DFT results

Formula, Symmetry, System, Functional, Remark, Result
trigonal K3ClBr2, No. 164, at 0.5 gigapascals, DD-RSH-CAM, -, calculated band gap 8.04 eV
tetragonal lithium mercury sulfide Li2HgS2, No. 139, -, PBEsol, -, calculated band gap 0.78 eV
Mg2SiTe2Se2, Fmm2, -, PBEsol, -, volume 29.8 Å³/atom
WNbS2Se2, P-6m2, -, optB88-vdW, -, volume 20.4 Å³/atom
monoclinic Mg-Ag-Zn-Hg compound Mg2AgZn2Hg, No. 12, ε_biax = +1.5% in the (001) plane, PET-OMat-S (machine-learned potential), -, volume 19.2 Å³/atom
tetragonal Si3Ge2Sn, No. 119, at 3 gigapascals, HSE12s, -, calculated band gap 0.61 eV
TaNiAl2, P4/mmm, -, PET-OMat-S (machine-learned potential), without LO-TO splitting, highest zone-center phonon frequency 347 cm-1
hexagonal yttrium indium sulfide YInS2, No. 194, -, PBEsol, -, volume 24.4 Å³/atom
hexagonal Ca-Ni-Al compound CaNi3Al2, No. 191, at 2 gigapascals, r2SCAN, without LO-TO splitting, highest zone-center phonon frequency 401 cm-1
hexagonal Sc-Sn compound Sc2Sn, No. 194, -, PBEsol, without LO-TO splitting, highest zone-center phonon frequency 242 cm-1
Nb3VC2Si2, Pm, -, r2SCAN+D3(BJ), -, formation energy -0.55 eV/atom
triclinic MnIn2S2Se2, No. 1, -, PBEsol, -, net magnetic moment 0.71 μB/atom